Simulation summary

Task: estimate the PBEsol result for Sb_{Bi} in FeBi₂O₆ [P4₂/mnm] (site fraction 1/8).
Answer: a-axis length 4.863 angstrom, c lattice constant 9.699 angstrom, average distance from the impurity site to the 6 nearest atoms 2.039 angstrom and relative change in mean atomic volume -0.749 %

Q: What does r2SCAN+D3(BJ) give for 1T''-VTe₂?
A: The a-axis length is 14.30 angstrom, the cell length b is 3.579 angstrom, the c lattice constant is 9.136 angstrom, the density ρ is 6.981 g/cm3, the average nearest-neighbor distance is 2.617 angstrom and the angle between the a and c axes of the conventional cell is 110.8 degrees.

Task: estimate the PBEsol result for ZnGa₂S₂Te₂ [P1].
Answer: a-axis length 5.507 angstrom, cell length b 5.704 angstrom, c lattice constant 6.736 angstrom, density ρ 4.963 g/cm3, average nearest-neighbor distance 2.410 angstrom and mean interatomic distance between tellurium and its 3 nearest neighbouring atoms 2.619 angstrom

Q: What does r2SCAN give for La₃CoGa₃Ge₂ [P31m]?
A: The a-axis length is 7.285 angstrom and the c lattice constant is 4.332 angstrom.

Task: estimate the r2SCAN+D3(BJ) result for O substituting for S in Sb4SSeTe4 [R3m] (1 in 4).
Answer: a-axis length 4.207 angstrom, c lattice constant 59.39 angstrom, average distance from the impurity site to the 6 nearest atoms 2.747 angstrom and relative change in mean atomic volume 0.739 %

Task: estimate the PBEsol result for Na_{Si} in L12 Ni₃Si (site fraction 1/8).
Answer: a-axis length 3.482 angstrom, average distance from the impurity site to the 12 nearest atoms 2.550 angstrom and relative change in mean atomic volume 1.809 %

Q: What does HSE06 give for Ga₂Al₂AsSb₃ [Cm]?
A: The a-axis length is 14.15 angstrom, the cell length b is 4.268 angstrom, the c lattice constant is 7.392 angstrom, the density ρ is 4.788 g/cm3, the average nearest-neighbor distance is 2.563 angstrom and the angle between the a and c axes of the conventional cell is 100.1 degrees.

Task: estimate the r2SCAN result for InAl₅N₃As₃ [Cm].
Answer: a-axis length 13.32 angstrom, cell length b 3.628 angstrom and c lattice constant 8.568 angstrom